DFT results

DFT-r2SCAN predicts that Y5Ru4Ga (P4/mmm, tetragonal) has a DOS near EF (about ±0.4 eV) of 0.622 states/eV per atom.
MS2 predicts that CaScCu2Ge2 (P-3m1, trigonal) has a DOS near EF (about ±0.4 eV) of 0.360 states/eV per atom.
vdW-DF-C09 predicts that Pt_Ti in C54 TiSi2 (Fddd, orthorhombic) (1-in-12 replacement) has a DOS near EF (about ±0.4 eV) of 0.350 states/eV per atom.
DFT-HSE06 gives Al5S6 (C2/m, monoclinic) a DOS near EF (about ±0.4 eV) of 0.191 states/eV per atom.
r²SCAN+D3(BJ) gives H_i^0 in MoSi (P4/nmm, tetragonal) (32-atom simulation cell) a DOS near EF (about ±0.4 eV) of 0.333 states/eV per atom.
DFT-HSE06 gives Rh7Al (Fm-3m, cubic) a DOS near EF (about ±0.4 eV) of 0.620 states/eV per atom.
DFT-PBEsol gives Ru2NiCu (P2/m, monoclinic) a DOS near EF (about ±0.4 eV) of 1.266 states/eV per atom.
HSE12s gives Br_Se (site 3 of 5) in NbW3Se5Te3 (P3m1, trigonal) (1-in-15 replacement) a DOS near EF (about ±0.4 eV) of 0.346 states/eV per atom.